We ran r2SCAN+rVV10//rev-vdW-DF2 on CH3C(C)O adsorbed on Al-terminated RuAl(100) (remark: the same calculation in rev-vdW-DF2 missed its lab check) and found that its formation energy w.r.t. CH<sub>4</sub>(g) + H<sub>2</sub>O(g) + H<sub>2</sub>(g) is 2.82 eV.
We ran DFT (r2SCAN) on one F atom replacing one O atom in amorphous In-Ga oxide (In:Ga atomic ratio 1:1) (O site, pre-defect bonds 1.98/2.04 Å to Ga and 2.16/2.54 Å to In, E<sub>F</sub> = E<sub>C</sub>, vs. ½F<sub>2</sub> and ½O<sub>2</sub>) (remark: a learned potential made the glass; not checked against measurements; one site in one model; in a larger cell the conduction band may take its electrons) and found that its formation energy of the defect in the -1 charge state is 0.97 eV.